Simulation summary

Task: estimate the r2SCAN+rVV10 result for HgCd3S4 (space group P-43m).
Answer: mean Hg on-site force constant 70 N/m, mean Cd on-site force constant 97 N/m and mean S on-site force constant 126 N/m

Task: estimate the r2SCAN+U result for Ba2CrTaO6 (space group Fm-3m).
Answer: mean Ba on-site force constant 135 N/m, mean Cr on-site force constant 290 N/m, mean Ta on-site force constant 473 N/m and mean O on-site force constant 186 N/m

Q: What does r²SCAN give for CuZn2F6 (space group P2_1/c)?
A: The mean Cu on-site force constant is 244 N/m, the mean Zn on-site force constant is 171 N/m and the mean F on-site force constant is 113 N/m.

Q: What does r2SCAN+rVV10 give for Mg2In2Se5 (space group P-3m1)?
A: The mean Mg on-site force constant is 66 N/m, the mean In on-site force constant is 149 N/m and the mean Se on-site force constant is 106 N/m.

Task: estimate the r²SCAN result for europium(II) thiocyanate (space group C2/c).
Answer: mean Eu on-site force constant 81 N/m, mean C on-site force constant 740 N/m, mean N on-site force constant 565 N/m and mean S on-site force constant 228 N/m

Q: What does r²SCAN give for NiFeS4 (space group P2_1/c)?
A: The mean Ni on-site force constant is 127 N/m, the mean Fe on-site force constant is 249 N/m and the mean S on-site force constant is 200 N/m.

Q: What does r2SCAN+rVV10 give for CsSmS2 (space group R-3m)?
A: The mean Cs on-site force constant is 36 N/m, the mean Sm on-site force constant is 128 N/m and the mean S on-site force constant is 88 N/m.

Task: estimate the r²SCAN result for KBiO2 (space group C2/c).
Answer: mean K on-site force constant 45 N/m, mean Bi on-site force constant 268 N/m and mean O on-site force constant 133 N/m